First-principles data

crystal  space group  method  result
WCs3Cl8  Cmc21  r²SCAN+U+rVV10  nearest-neighbour W–Cl distance 2.33 Å; nearest-neighbour Cs–Cl distance 3.15 Å
MnPb3Br8  C222  r²SCAN+U+rVV10  magnitude of the spin contribution to the manganese magnetic moment in the presence of SOC 4.57 Bohr magnetons; net spin moment μS from a spin-orbit calculation 5.00 μB per formula unit